Computed values

Ti2FeCoNi2GaAl (Pmm2), 1/1 superlattice / MS0 / density of states within about 0.4 eV of the Fermi level: 0.337 states/eV per atom / spin polarisation near the Fermi level: 78.52 % / largest spin moment on one atom: 1.356 μB
Hf3Zr3Pt4Ni2 (P-1), 2/2 superlattice / r2SCAN meta-GGA / mean distance from Zr to its 7 nearest neighbours: 2.797 Å
Zr3Ti3CN2 (P31m), 1 + 1 superlattice / HISS / density of states within about 0.4 eV of the Fermi level: 0.327 states/eV per atom / spin polarisation near the Fermi level: -0.17 % / largest spin moment on one atom: 0.423 μB
Ba2CPNIBr (Cm), 1/1 superlattice / DFT-LDA / hole mass (harmonic mean over directions): 1.875 m_e
AgCu3Au3In (P-6m2), 1/1 superlattice / DFT-LDA (remark: doubtful: it includes the strain energy of another functional's geometry) / energy of formation: 0.01 eV per atom
SrAlBi2 (P4/mmm) / r2SCAN meta-GGA / energy of formation: -0.29 eV per atom
Be4IrAl (F-43m) / DFT (PBEsol) / energy of formation: -0.59 eV per atom
TaNbWAl (P4mm), 1 + 1 superlattice / HSE06 hybrid DFT / theoretical band gap: 0.00 eV